Computed values

compound & space group & theory & result \\
\hline
ordered Cs$_{0.5}$K$_{0.5}$CaAs & P4mm, No. 99 & DD-RSH-CAM & photon energy at which the absorption coefficient reaches 10 μm⁻¹ 3.066 eV; optical reflectance for 589 nm light 19.19 %; n at 589 nm 2.559; extinction coefficient at 589 nm 0.000; n at 193 nm 1.119; extinction coefficient at 193 nm 1.552 \\
ZrW$_3$Si$_2$ & Fmm2, No. 42 & r²SCAN & ρ$_{calc}$ 12.51 g/cc; average nearest-neighbor distance ⟨d$_{NN}$⟩ 2.571 Å; length of lattice vector a 5.043 Å; unit-cell edge length b 8.662 Å; lattice constant c 8.492 Å; average distance from the W site to its 15 nearest neighbors 2.980 Å \\